Formula	Symmetry	Theory	Density of electronic states g(E) within roughly 0.2 eV on either side of the Fermi level [states/eV per atom]
Ti2Cr2C3	C2/m	revTPSS	0.670